Computed values

According to HSE06 on r2SCAN geometries, an O atom (neighbours Ga at 1.86 Å (which has 4 O), Zn at 1.99 Å (4 O), Zn at 2.03 Å (4 O), In at 2.34 Å (6 O); 2.31 Å from the defect) at interstitial H (charge 0; as H on metal; nearest metals Zn at 1.7 Å, In at 1.9 Å, Ga at 2.8 Å, Zn at 2.8 Å and In at 2.9 Å) in amorphous InGaZnO4 (remark: a learned potential made the glass; the structure isn't a minimum in HSE06; this form is never the stable one in HSE06) has a s-orbital spin population in the atom's PAW sphere of 0.005 electrons and a n_p↑ − n_p↓ within the atomic PAW sphere of 0.139 electrons.